{"formula": "Ga2In5Sb7", "sg": "I-4m2", "xc": "HSE06", "calculated widest gap in the density of states around EF [eV]": 0.299, "calculated gap between the highest occupied and lowest unoccupied levels [eV]": 0.299}
{"formula": "ZrAgKF6", "sg": "P312", "case": "Br(F) center, 5.56% Br doping", "xc": "HSE06", "calculated widest gap in the density of states around EF [eV]": 4.897, "calculated gap between the highest occupied and lowest unoccupied levels [eV]": 4.897}
{"formula": "SnHfMg2O6", "sg": "R3", "case": "V(Hf)[0] center, 40 atoms per supercell", "xc": "HSE06", "calculated widest gap in the density of states around EF [eV]": 2.785, "calculated gap between the highest occupied and lowest unoccupied levels [eV]": 0.000, "cell spin magnetic moment [μB]": 4, "largest single-site spin moment (m_max) [μB]": 0.778}
{"formula": "Mo2WTe6", "sg": "P-6m2", "case": "V(Te)[0] center (site 1 of 3), 36 atoms per supercell", "xc": "HSE06", "calculated widest gap in the density of states around EF [eV]": 0.525, "calculated gap between the highest occupied and lowest unoccupied levels [eV]": 0.525}
{"formula": "Ni2CoNaO6", "sg": "C2/m", "case": "V(O)[0] center (site 1 of 2), 30 atoms per supercell", "xc": "HSE06", "calculated widest gap in the density of states around EF [eV]": 1.307, "calculated gap between the highest occupied and lowest unoccupied levels [eV]": 1.307}
{"formula": "Pb5S4Te", "sg": "Immm", "case": "V(Pb)[0] center (site 1 of 3), 30 atoms per supercell", "xc": "HSE06", "calculated widest gap in the density of states around EF [eV]": 1.188, "calculated gap between the highest occupied and lowest unoccupied levels [eV]": 0.000}
{"formula": "InLa3O6", "sg": "Cmc21", "case": "S(O) center (site 4 of 4), substitution level 1/24", "xc": "HSE06", "calculated widest gap in the density of states around EF [eV]": 3.928, "calculated gap between the highest occupied and lowest unoccupied levels [eV]": 3.928}
{"formula": "K2Li2SSe", "sg": "P4mm", "case": "N substituting for S, 1 in 4", "xc": "HSE06", "calculated widest gap in the density of states around EF [eV]": 2.013, "calculated gap between the highest occupied and lowest unoccupied levels [eV]": 2.013, "cell spin magnetic moment [μB]": 1, "largest single-site spin moment (m_max) [μB]": 0.709}
{"formula": "InYSe3", "sg": "R-3", "xc": "r2SCAN+D3(BJ)", "calculated widest gap in the density of states around EF [eV]": 1.664, "calculated gap between the highest occupied and lowest unoccupied levels [eV]": 1.664}
{"formula": "ilmenite-type LN", "sg": "R-3", "case": "Ta(Li) center, substitution level 1/8", "measured": "undoped LiNbO3 (R3c): optical gap = 3.68 eV (direct, stoichiometric composition)", "xc": "PBEsol", "calculated widest gap in the density of states around EF [eV]": 2.707, "calculated gap between the highest occupied and lowest unoccupied levels [eV]": 0.501}
{"formula": "AlCoLa2O6", "sg": "R-3", "case": "Mg(Co) center, substitution level 1/4", "xc": "HSE06", "remark": "doubtful: the cells may be in different spin or electronic states, so their differences needn't come from the stated change", "calculated widest gap in the density of states around EF [eV]": 3.238}
{"formula": "CrPO5", "sg": "Cc", "case": "W substituting for Cr, 1 in 4", "xc": "HSEsol", "calculated widest gap in the density of states around EF [eV]": 2.252, "calculated gap between the highest occupied and lowest unoccupied levels [eV]": 2.252, "cell spin magnetic moment [μB]": 4, "largest single-site spin moment (m_max) [μB]": 1.662}
{"formula": "In2Li2SiS6", "sg": "Cc", "case": "Li(Si)[0] center, 44 atoms per supercell", "measured": "undoped In2Li2SiS6 (Cc): band gap = 3.61 eV", "xc": "r2SCAN", "calculated widest gap in the density of states around EF [eV]": 1.752, "calculated gap between the highest occupied and lowest unoccupied levels [eV]": 0.465}
{"formula": "YF3", "sg": "P-3c1", "case": "neutral F vacancy (next to 6 F and 3 Y), 24-atom cell", "xc": "HSE06", "calculated widest gap in the density of states around EF [eV]": 6.560, "calculated gap between the highest occupied and lowest unoccupied levels [eV]": 1.786, "cell spin magnetic moment [μB]": 1, "largest single-site spin moment (m_max) [μB]": 0.087}
{"formula": "AlGa2P2As", "sg": "P1", "case": "V(P)[0] center (site 4 of 4), 24 atoms per supercell", "xc": "HSE06", "calculated widest gap in the density of states around EF [eV]": 0.322, "calculated gap between the highest occupied and lowest unoccupied levels [eV]": 0.000}
{"formula": "TiTlCs2Br6", "sg": "I4/mmm", "xc": "PBEsol", "calculated widest gap in the density of states around EF [eV]": 1.780, "calculated gap between the highest occupied and lowest unoccupied levels [eV]": 0.000}